First-principles data

formula & symmetry & theory & remark & hole effective mass m$_{h}$* harmonically averaged over directions [m_0] \\
\hline
cubic SrTiO3 & Pm-3m & r²SCAN & doubtful & 1.172 \\